First-principles data

formula & method & remark & thermodynamic energy threshold E_thr at 0 K [eV] \\
\hline
gas-phase DEA reaction e⁻ + ZrO → Zr⁻ + O & ωB97M-V//ωB97X-D3(BJ) & not checked against measurements; a ground state's spin is unsure; spin-contaminated; an atom's spin-orbit lowering may be too small & 7.31 \\
the gas-phase dissociative ionization e⁻ + RuH2(CO)2 → RuH2(CO)⁺ (rearranged) + CO + 2 e⁻ & r2SCAN-D4//ωB97X-D3(BJ) & not checked against measurements; a ground state's spin is unsure & 10.25 \\
electron-impact dissociative attachment of SbHF gas forming SbF and H⁻ & B2GP-PLYP-D3(BJ)//ωB97X-D3(BJ) & not checked against measurements & 1.96 \\
gas-phase reaction e + IrCl → Ir⁺ + Cl + 2e & CCSD(T)//ωB97X-D3(BJ) & not checked against measurements; a ground state's spin is unsure & 12.12 \\